DFT results

Compound & Case & Theory & Remark & Result \\
\hline
gas-phase reaction CoCp(CO) + Si(OH)(OSiH3)3 → CoH(OSi(OSiH3)3)Cp(CO) & second reactant: a molecular model of a lone silanol; surface modeled: silica & PW6B95-D3(BJ)//ωB97X-D3(BJ) & not checked against measurements & enthalpy change from reactants to products at 298 K 14.9 kJ/mol \\
hcp Ru (11$\bar{2}$2)[1$\bar{1}$00] symmetric tilt grain boundary containing Cl & 0.95 nm² per solute atom & PBEsol & the same calculation in r2SCAN missed its lab check & E$_{seg}$ at the most favorable segregation site, relative to a substitutional site in bulk Ru (negative if bound) -0.88 eV \\